{"formula": "bare Pd(111)", "case": "Cl atom (in Cl3Si; bonded to Si; one of 2 alike) of reacted SiHCl3 (split into Cl3Si (on Pd) and H (on Pd)), coverage 0.95 per nm²", "xc": "PBEsol ΔSCF on r²SCAN+rVV10 geometries", "remark": "its lab check passed, but had no case like this; other products may be lower", "core-level Cl 2p3/2 binding energy (from the Fermi level, calibrated to one measured line) [eV]": 198.26}
{"formula": "fully OH-covered Si-face 4H-SiC(0001) surface (one OH on each surface Si)", "case": "band of the O-H stretch of weakly hydrogen-bonded OH bonded to Mo and Si (2 modes per cell) at the reacting site after the step O-H* + MoO2Cl2 → O-MoO2Cl* + HCl, slab model with a cell area of 1.0 nm²", "xc": "r²SCAN+rVV10", "remark": "an idealized termination; the product may have lower forms", "harmonic wavenumber of the band's lowest mode [cm-1]": 3574, "harmonic wavenumber of the band's highest mode [cm-1]": 3604}
{"formula": "dissociation of adsorbed Al(C₂H₅)₃ into adsorbed Al(C₂H₅)₂ and C₂H₅ on Al-terminated Al₃Ti(110) with 17.9 preadsorbed Ti atoms per nm²", "case": "periodic surface cell of 1.4 square nanometres", "xc": "optB88-vdW//rev-vdW-DF2", "remark": "the same calculation in rev-vdW-DF2 missed its lab check on clean surfaces' barriers; the program warned about an electronic state; no saddle, and the path may rise further", "energy of the proposed path's top relative to the gas-phase reactant [eV]": -3.54}
{"formula": "F-43m SiGe with [Be_Si] = 1.5×10²¹ cm⁻³ (6.25% of Si sites)", "case": "ordered alloy, neutral dopants in a periodic supercell, undoped r2SCAN lattice parameters, without SOC", "xc": "LAK on r²SCAN geometries", "remark": "the same calculation in HSE06 missed its lab check", "calculated change in the band gap on doping (between the host-like band edges) [eV]": -0.133}
{"formula": "non-crystalline In–Ga–Zn oxide with [In]:[Ga]:[Zn] = 1:3:6", "case": "Zn atom (bonded to 4 O; 3.68 Å from the defect) at interstitial H (charge -1; as a hydroxyl; nearest metals Zn at 2.6 Å, Zn at 2.6 Å, Zn at 2.6 Å, Ga at 2.6 Å and Zn at 2.8 Å)", "xc": "DFT (r2SCAN)", "remark": "such values missed their lab check; a learned potential made the glass; it may ionize in a larger cell; metals trap two of the electrons, and in HSE06 such forms are almost never as stable as charge +1; includes a lasting rearrangement of the glass", "quadrupole coupling C_Q of ⁶⁷Zn [MHz]": 15.9, "field-gradient asymmetry η": 0.71}
{"formula": "hafnium zirconate", "sg": "#7", "case": "substitutional aluminum impurity at the zirconium site neighboring a substitutional tantalum impurity at the hafnium site, polar orthorhombic phase, alternating Hf/Zr (001) layers, charge state +1, S = 1/2, approximately C1 symmetry", "xc": "hybrid DFT (HSE06)", "remark": "a lower, rearranged state exists", "net spin on all the Al atoms [electrons]": -0.01, "net spin on all the Hf atoms [electrons]": -0.01, "net spin on all the O atoms [electrons]": 1.03, "net spin on all the Ta atoms [electrons]": 0.00, "net spin on all the Zr atoms [electrons]": -0.01}
{"formula": "amorphous In-Ga oxide (In:Ga = 1:5)", "case": "O atom (bonded to 3 Ga; 2.99 Å from the defect) (the lower in coupling of 2 such) at an O vacancy holding one H (charge +1; as H on metal; the missing O was bonded to 1 In and 2 Ga; nearest metals Ga at 2.0 Å, In at 2.1 Å, Ga at 3.0 Å, Ga at 3.1 Å and Ga at 3.6 Å)", "xc": "DFT (r2SCAN)", "remark": "such values missed their lab check; a learned potential made the glass", "quadrupole coupling C_Q of ¹⁷O [MHz]": 5.04, "field-gradient asymmetry η": 0.24}
{"formula": "bare tetragonal SrTiO3(001), TiO2-ended", "case": "ordered monolayer of the alcohol C10H5F17O (R-OH → RO* + H*, R = 1H,1H,2H,2H-perfluorodecyl, H* on a surface anion), 1.65 molecules per nm², 1 per cell", "xc": "optB88-vdW on rev-vdW-DF2 geometries", "remark": "this kind of calculation missed its lab check; such changes were mostly too negative", "change in work function on coating (the step in the vacuum level, with no band bending) [eV]": -0.03}
{"formula": "θ-Al2O3", "sg": "C2/m", "case": "F on O's site next to Mg on Al's site, charge -1, spin 1/2, on the O site with 3 Al at a mean 1.83 Å and the Al site with 6 O at a mean 1.93 Å, about C1 symmetry, nucleus: O with 3 Al at 1.77 to 1.80 Å, 1.77 Å from the atom with the most spin", "xc": "hybrid DFT (HSE06)", "remark": "this charge is never the stable one", "net p spin on the atom (in its PAW sphere) [electrons]": 0.051}
{"formula": "[TiO(C₆H₅O)(OH)₃]²⁻ dianion in the aqueous phase", "case": "square pyramidal, singlet, ligand bound by 1 phenolic O; ligand, in any protonation state: phenolate", "xc": "ωB97M-V/SMD//B3LYP-D4 with 12 explicit outer waters", "total intrinsic atomic orbital charge on the outer waters [e]": -0.66}
{"formula": "one Si atom on free-standing monolayer 1H-WS2 with two S vacancies, one in each face and as close as they can be", "xc": "RPBE-D3(0) on r²SCAN+rVV10 geometries", "remark": "r2SCAN+rVV10 missed the one such barrier measured; bonds of the sheet break open; partly strain, at r2SCAN+rVV10's lattice constant", "barrier to pass through the sheet from where it lands [eV]": 2.92, "energy relative to the free atom (at the transition state for passing through) [eV]": -0.61, "energy relative to an adatom on the pristine sheet (at the transition state for passing through) [eV]": 0.80}
{"formula": "wurtzite AlN", "sg": "P63mc", "case": "Y on Al's site next to interstitial N, charge +2, C1 symmetry, local vibrational mode: the only one, mainly a stretch of N-N", "xc": "DFT (r2SCAN)", "share of the mode's kinetic energy (on the defect's N)": 0.53, "share of the mode's kinetic energy (on an N 1.20 Å from the defect's N)": 0.47, "angle of the motion from the c axis (for the defect's N) [degrees]": 26}
{"formula": "the reaction AlH(CH3)2* → AlH(CH3)* + CH3* on Al/Ni-terminated NiAl(110) precovered with 3.7 (Cp) per nm²", "case": "1.64 nm² cell", "xc": "r²SCAN+rVV10//rev-vdW-DF2", "remark": "the same calculation in rev-vdW-DF2 missed its lab check on clean surfaces' barriers; the barrier may be far too high, as the path may not begin at the reactant's lowest pose; the clean surface's cell may differ in width", "energy of the transition state less that on the clean surface, both relative to the gas [eV]": 0.65}
{"formula": "bond cleavage in HCOOH* to yield CHOH* and O* on Ru(101̄5) with an acetylacetonate adlayer of 1.8 ligands nm⁻²", "case": "1.69 nm² cell, acac: acetylacetonate", "xc": "RPBE//rev-vdW-DF2", "remark": "the barrier may be far too high, as the path may not begin at the reactant's lowest pose; the barrier may be too low, as DFT didn't follow the whole path; the clean surface was searched harder than the layer; the clean surface's value is doubtful; the clean surface's cell may differ in width", "energy of the transition state less that on the clean surface, both relative to the gas [eV]": 0.32}
{"formula": "surface reaction CH₃OH_ads → CH₂OH_ads + H_ads on Mo(110) with 2.9 × 10¹⁴ cm⁻² of preadsorbed (CH₃)₃CN", "case": "periodic surface cell of 1.75 square nanometres", "xc": "r²SCAN+rVV10//rev-vdW-DF2", "remark": "the same calculation in rev-vdW-DF2 missed its lab check on clean surfaces' barriers", "activation barrier from the adsorbed reactant [eV]": 0.86, "reverse activation barrier from the separately adsorbed products [eV]": 1.72, "energy of the transition state relative to the gas-phase reactant [eV]": 0.29}
{"formula": "indium gallium oxide (amorphous, 1 In per 2 Ga)", "case": "O atom (bonded to 1 In and 2 Ga; 3.96 Å from the defect) at an O vacancy (charge +2; the missing O was bonded to 3 Ga; nearest metals Ga at 2.2 Å, Ga at 2.6 Å, Ga at 2.6 Å, Ga at 3.1 Å and Ga at 3.2 Å)", "xc": "DFT (r2SCAN)", "remark": "not checked against measurements; a learned potential made the glass; includes a lasting rearrangement of the glass; without the cell's charged background, about 0.2 eV higher per unit of positive charge; with the core hole its sign may differ", "initial-state O 1s binding-energy shift (relative to its element's mean in the defect-free film) [eV]": -0.68, "initial-state O 1s binding-energy shift (relative to the same atom without the defect) [eV]": -0.36}
{"formula": "aluminium", "sg": "#225", "case": "unsupported nanowire of diameter 2.41 nm with its axis along [111], made, 199 atoms/cell, 300 K, I ∥ wire axis", "xc": "RPBE on rescaled r²SCAN geometries", "remark": "not checked against measurements; the k-mesh may miscount a channel", "ballistic conductance [G₀]": 39.1, "ballistic conductance per cross-sectional area [×10¹⁵ S/m²]": 0.639, "ratio to the bulk's ballistic conductance per area": 0.438, "ratio to the bulk's conductivity (at the same constant relaxation time)": 0.268}
{"formula": "CO₂(a) → CO(a) + O(a) on the Ir(211) surface with a preadsorbed oxygen density of 5.5 atoms/nm²", "case": "periodic surface cell of 1.09 square nanometres", "xc": "RPBE//rev-vdW-DF2", "remark": "it binds differently on the clean surface", "energy of the transition state less that on the clean surface, both relative to the gas [eV]": 1.04}
{"formula": "α-cristobalite SiO2(101) with 4.9 single silanols per nm²", "case": "surface O atom (bonded to H and Si, and to Al of the adsorbate; donating an H bond to O; 0.1 Å below the adsorbate-free surface's top heavy atom) beside intact adsorbed AlEt2Cl, coverage 0.61 per nm²", "xc": "r²SCAN on r²SCAN+rVV10 geometries", "Bader charge of O (ground state) [e]": -1.55, "Bader charge of O (with the core hole, counting its charge) [e]": -0.98}
{"formula": "tungsten monocarbide", "sg": "#187", "case": "palladium diffusion via vacancies, substitutional on the W site, paired with V_W", "xc": "DFT (r2SCAN)", "remark": "not checked against measurements; activation energies built on it missed their lab check", "migration barrier (within the (001) plane) [eV]": 3.89, "upper bound on the migration barrier (in all three dimensions) [eV]": 4.57, "top of the highest hop in which the guest moves (above the lowest guest-vacancy pair) [eV]": 3.22}
{"formula": "a-InGaZnO₄ with OH coverage of 6.9 nm⁻²", "case": "O atom (in C2H7O3Sn; bonded to H and Sn) of the adsorbed product of the step O-Sn(OMe)3* + H2O → O-Sn(OH)(OMe)2* + MeOH (earlier: Sn(OMe)4 monomer binds at O-H and loses OMe as MeOH), adsorption density 0.86 nm⁻²", "xc": "r²SCAN ΔSCF on r²SCAN+rVV10 geometries", "remark": "its lab check passed, but had no case like this; one small patch, and a learned potential made the glass; the surface is metastable, as it has a lower form; the product may have lower forms", "core-level O 1s binding energy (from the vacuum level of the adsorbate-free surface, calibrated to one measured line) [eV]": 536.77, "core-level O 1s binding-energy shift (relative to the substrate's own line) [eV]": 2.23, "initial-state part of the O 1s shift (relative to the substrate's own line) [eV]": 0.59, "final-state (screening) part of the O 1s shift (relative to the substrate's own line) [eV]": 1.64}
{"formula": "SiH₂I₂(ads) → SiHI₂(ads) + H(ads) on Si-terminated RhSi(011), MnP structure with axes b < a < c, at an I precoverage of 8.2 nm⁻²", "case": "periodic surface cell of 1.58 square nanometres", "xc": "optB88-vdW//rev-vdW-DF2", "remark": "not checked against measurements; the layer rearranges into a higher form than its reference, and a lower one may exist", "reaction energy (each species adsorbed separately) [eV]": 1.39}
{"formula": "bare RuAl(110)", "case": "surface Ru atom (bonded to 6 Al and 4 Ru, and to Mg of the adsorbate; level with the adsorbate-free surface's top heavy atom; one of 2 alike) beside intact adsorbed MgCp2, coverage 1.00 per nm²", "xc": "r²SCAN ΔSCF on r²SCAN+rVV10 geometries", "remark": "its lab check passed, but had no case like this; partly dissociated, with a bond stretched by over 18%; its calibration, in a metal, may not carry over; at best metastable, as a reacted form is lower", "core-level Ru 3d5/2 binding energy (from the Fermi level, calibrated to one measured line) [eV]": 278.55}
{"formula": "AlGa₃P₄", "sg": "#215", "case": "substitutional platinum impurity at the gallium site, alloy with ordered site occupancies", "xc": "hybrid DFT (HSE06)", "highest stable charge [e]": 1}